Computed values

compound	symmetry	system	method	result
SmSI-type HfNCl	-	-	r²SCAN+rVV10	formation energy from the elements -2.2 eV per atom
GaCd2LiTe4	I-4, tetragonal	(103) facet	r²SCAN+rVV10	surface formation energy 0.5 J/m²